Calculated properties

With r²SCAN, we obtain for an O atom (bonded to 2 Ga and 1 Zn at 1.83 to 1.90 Å) in reduced-density amorphous InGaZnO4 (ρ = 4.75 g cm⁻³) (no defects, quench #8) (remark: such values missed their lab check; a learned potential made the glass; the sign means little, as η is near 1) a ¹⁷O quadrupole coupling constant (C_Q) of 5.44 MHz and an EFG asymmetry parameter η of 0.93.